{"formula": "Cs₃RbK₂Cl₆ (cesium rubidium potassium chloride)", "sg": "C2/m", "xc": "r2SCAN+rVV10", "mean atomic volume [A^3/atom]": 36.4}
{"formula": "ZrIrB₄ (zirconium iridium boride)", "sg": "Pbam", "xc": "r²SCAN", "imaginary dielectric function ε_2 (interband only) at 3 eV": 13, "imaginary dielectric function ε_2 (interband only) at 5 eV": 9.5}
{"formula": "intermetallic Zr₂Rh₃Zn", "sg": "P-3m1", "xc": "r²SCAN", "absorptive part ε_2 of the interband dielectric function averaged from 800 to 2500 nm": 29}
{"formula": "B₈O", "sg": "Cm", "xc": "r²SCAN", "mean atomic volume [A^3/atom]": 7.4}
{"formula": "intermetallic Nb₁₄WRh", "sg": "Cmmm", "xc": "r²SCAN", "E_form [eV atom⁻¹]": -0.08}
{"formula": "Ba2CaTe3", "sg": "Fddd", "xc": "r2SCAN+rVV10", "nearest-neighbour Ca–Te distance [Å]": 3.25, "nearest-neighbour Ba–Te distance [Å]": 3.41}
{"formula": "ordered Sn₀.₅Ge₀.₅Te", "sg": "Pnma", "xc": "r2SCAN+rVV10", "computed minimum direct band gap with spin-orbit coupling [eV]": 0.65}
{"formula": "intermetallic Sr₂Au₃GaSn₄", "sg": "P-4m2", "xc": "r²SCAN", "bandwidth of hyperbolic dispersion [eV]": 0.00, "absorptive part ε_2 of the interband dielectric function averaged from 800 to 2500 nm": 27}